## C12H26N8O10Pt (P-1)
r2SCAN+rVV10 results
avg. Bader charge (Pt): 0.83 e
avg. Bader charge (C): 0.49 e
avg. Bader charge (O): -0.83 e
avg. Bader charge (N): -0.72 e
avg. Bader charge (H): 0.28 e

## Ti2Ni2SnSb (I-42d)
r²SCAN results
avg. Bader charge (Ti): 1.38 e
avg. Bader charge (Ni): -1.00 e
avg. Bader charge (Sn): -0.30 e
avg. Bader charge (Sb): -0.46 e

## BaSnS2 (Pmn21)
r2SCAN+rVV10 results
avg. Bader charge (Ba): 1.45 e
avg. Bader charge (Sn): 0.97 e
avg. Bader charge (S): -1.21 e

## PdPt14Ga (Amm2)
r²SCAN results
avg. Bader charge (Pd): 0.05 e
avg. Bader charge (Pt): -0.07 e
avg. Bader charge (Ga): 0.97 e